Calculated properties

When Sc2Te (space group I4/mmm) (+3% equibiaxial strain in (001), other strain components zero) is calculated with BEEF-vdW, the density of states within about 0.2 eV of the Fermi level is 1.150 states/eV per atom, the energy relative to the unstrained cell is 17.56 meV/atom and the mean in-plane stress, positive in tension is 3.824 GPa.
We ran DFT (LDA) on La2AsSb (space group P4/mmm) and found that its density of states within about 0.2 eV of the Fermi level is 0.127 states/eV per atom.
When Co5Cu (space group P-62m) is calculated with DFT (r2SCAN), the density of states within about 0.2 eV of the Fermi level is 0.650 states/eV per atom, the spin polarisation near the Fermi level is -60.53 %, the shear modulus (Hill average) is 85.17 GPa, the Young's modulus (Hill average) is 225.6 GPa, the elastic constant C11 is 330.3 GPa and the elastic constant C12 is 195.5 GPa.
We ran WC on SnNi (space group P63/mmc) (+0.75% uniaxial deformation along [0001]) and found that its density of states within about 0.2 eV of the Fermi level is 0.524 states/eV per atom and its mean Fermi velocity is 6.930 10⁵ m/s.
When WV (space group Amm2) is calculated with DFT (r2SCAN) (remark: doubtful), the density of states within about 0.2 eV of the Fermi level is 0.931 states/eV per atom.
When Ru2Mo (space group C2/c) (in the unit cell of MoNi2) is calculated with r2SCAN+rVV10, the density of states within about 0.2 eV of the Fermi level is 0.667 states/eV per atom.
We ran LDA (VWN) on NiHfY (space group P4/nmm) and found that its density of states within about 0.2 eV of the Fermi level is 0.963 states/eV per atom.
We ran DFT (PBEsol) on VWTiC3 (space group P3m1) ((10-10) in-plane biaxial strain of -0.5%) and found that its density of states within about 0.2 eV of the Fermi level is 0.460 states/eV per atom, its energy relative to the unstrained cell is 1.016 meV/atom and its mean in-plane stress, positive in tension is -3.397 GPa.
We ran vdW-DF3-opt2 on Pt2Mo-type VNi2 (space group Immm) (+3% uniaxial strain along [001]) and found that its density of states within about 0.2 eV of the Fermi level is 0.866 states/eV per atom, its mean Fermi velocity is 3.377 10⁵ m/s, its energy relative to the unstrained cell is 7.494 meV/atom and its uniaxial stress, positive in tension is 7.152 GPa.
When CoNiTe2O2 (space group P4mm) (-2.4% biaxial strain in the (001) plane) is calculated with DFT (PBEsol), the density of states within about 0.2 eV of the Fermi level is 0.702 states/eV per atom, the spin polarisation near the Fermi level is 6.84 %, the largest spin moment on one atom is 0.495 μB and the mean in-plane stress, positive in tension is -5.037 GPa.
We ran MS2 on AlTiIrTa (space group F-43m) (remark: not the ground state) and found that its density of states within about 0.2 eV of the Fermi level is 0.438 states/eV per atom, its mean Fermi velocity is 2.486 10⁵ m/s, its spin polarisation near the Fermi level is 1.74 % and its largest spin moment on one atom is 1.659 μB.
When NiPtIr2 (space group I-4m2) is calculated with DFT (PBEsol), the density of states within about 0.2 eV of the Fermi level is 1.151 states/eV per atom and the mean Fermi velocity is 3.449 10⁵ m/s.
When La2NiZn (space group Amm2) (at 1.5 GPa) is calculated with DFT (r2SCAN), the density of states within about 0.2 eV of the Fermi level is 0.900 states/eV per atom and the mean Fermi velocity is 2.530 10⁵ m/s.
We ran DFT (r2SCAN) on VHf3N (space group Pm-3m) (remark: doubtful: a missing or small moment may come from starting with too little spin, or none) and found that its density of states within about 0.2 eV of the Fermi level is 0.693 states/eV per atom.
We ran r2SCAN+rVV10 on MnNb2Ta (space group Immm) and found that its density of states within about 0.2 eV of the Fermi level is 0.570 states/eV per atom and its mean Fermi velocity is 5.317 10⁵ m/s.
We ran rVV10 on In2Pb2STe4 (space group P-3m1) and found that its density of states within about 0.2 eV of the Fermi level is 0.128 states/eV per atom, its shear modulus (Hill average) is 5.51 GPa, its Young's modulus (Hill average) is 15.71 GPa, its elastic constant C11 is 56.68 GPa, its elastic constant C12 is 35.37 GPa and its elastic constant C13 is 24.93 GPa.
We ran DFT (r2SCAN) on AlAgLaSr (space group F-43m) (in the unit cell of SrLaAgSn) and found that its density of states within about 0.2 eV of the Fermi level is 0.736 states/eV per atom, its mean Fermi velocity is 4.005 10⁵ m/s and its Drude plasma energy (mean over directions) is 3.870 eV.
We ran OFR2 on InPd3 (space group Pm-3m) ((111) in-plane biaxial strain of -0.75%) and found that its density of states within about 0.2 eV of the Fermi level is 0.798 states/eV per atom, its mean Fermi velocity is 3.594 10⁵ m/s, its energy relative to the unstrained cell is 1.600 meV/atom and its mean in-plane stress, positive in tension is -2.202 GPa.
We ran DFT (r2SCAN) on WPtCu (space group P4/nmm) (+2% biaxial strain in the (110) plane, other dimensions held) and found that its density of states within about 0.2 eV of the Fermi level is 0.451 states/eV per atom, its energy relative to the unstrained cell is 16.67 meV/atom and its mean in-plane stress, positive in tension is 8.812 GPa.
When InZnZrHf (space group I4/mmm) (10 GPa) is calculated with rMS-RPBEl, the density of states within about 0.2 eV of the Fermi level is 0.766 states/eV per atom.
When GaCu2Ti (space group P4/mmm) is calculated with DFT (r2SCAN), the density of states within about 0.2 eV of the Fermi level is 0.908 states/eV per atom, the mean Fermi velocity is 3.388 10⁵ m/s, the Drude plasma energy (mean over directions) is 4.996 eV, the Drude plasma energy (in the basal plane) is 4.127 eV, the Drude plasma energy (along c) is 6.390 eV and the resistivity times mean free path, ρλ (mean over directions) is 7.937 10⁻¹⁶ Ω m².
When Nb6TaZn (space group I4/mmm) is calculated with DFT (PBEsol), the density of states within about 0.2 eV of the Fermi level is 1.203 states/eV per atom, the shear modulus (Hill average) is 37.92 GPa, the Young's modulus (Hill average) is 106.1 GPa, the elastic constant C11 is 249.9 GPa, the elastic constant C12 is 138.3 GPa and the elastic constant C13 is 141.8 GPa.
We ran hybrid DFT (HSE06) on La2PdCuGe2 (space group P-6m2) and found that its density of states within about 0.2 eV of the Fermi level is 0.351 states/eV per atom.
When Mo2V5 (space group I4/mmm) (10 GPa) is calculated with AM05, the density of states within about 0.2 eV of the Fermi level is 1.138 states/eV per atom.
When B2 AlPd (space group Pm-3m) (under +2.25% shear between [110] and [001]) is calculated with AM05, the density of states within about 0.2 eV of the Fermi level is 0.316 states/eV per atom, the mean Fermi velocity is 10.37 10⁵ m/s, the energy relative to the unstrained cell is 2.111 meV/atom and the shear stress is 2.215 GPa.
When Co4Fe3Ge2 (space group P-3m1) is calculated with DFT (PBEsol), the density of states within about 0.2 eV of the Fermi level is 0.636 states/eV per atom, the spin polarisation near the Fermi level is -30.03 %, the shear modulus (Hill average) is 87.15 GPa, the Young's modulus (Hill average) is 230.2 GPa, the elastic constant C11 is 370.6 GPa and the elastic constant C12 is 156.4 GPa.
When MnCoNiAl (space group F-43m) is calculated with DFT (PBEsol), the density of states within about 0.2 eV of the Fermi level is 0.567 states/eV per atom, the mean Fermi velocity is 3.696 10⁵ m/s, the spin polarisation near the Fermi level is -14.83 %, the shear modulus (Hill average) is 90.77 GPa, the Young's modulus (Hill average) is 234.2 GPa and the elastic constant C11 is 244.1 GPa.
We ran DFT (r2SCAN) on Ga2NP (space group R3m) and found that its density of states within about 0.2 eV of the Fermi level is 0.061 states/eV per atom.
We ran LDA (VWN) on AuMoZr2 (space group Fm-3m) and found that its density of states within about 0.2 eV of the Fermi level is 0.801 states/eV per atom and its mean Fermi velocity is 3.973 10⁵ m/s.
When TiNbGe2 (space group P2/m) (in the unit cell of HfTiGe2) is calculated with hybrid DFT (HSE06), the density of states within about 0.2 eV of the Fermi level is 0.420 states/eV per atom and the mean Fermi velocity is 4.977 10⁵ m/s.
When Zr2InAl (space group P4/mmm) is calculated with r2SCAN+SOC, the density of states within about 0.2 eV of the Fermi level is 0.663 states/eV per atom and the mean Fermi velocity is 4.216 10⁵ m/s.
When ZnPdLaGe2 (space group I-4m2) is calculated with DFT (PBEsol), the density of states within about 0.2 eV of the Fermi level is 0.249 states/eV per atom, the shear modulus (Hill average) is 47.21 GPa, the Young's modulus (Hill average) is 123.1 GPa, the elastic constant C11 is 171.8 GPa, the elastic constant C12 is 56.99 GPa and the elastic constant C13 is 78.92 GPa.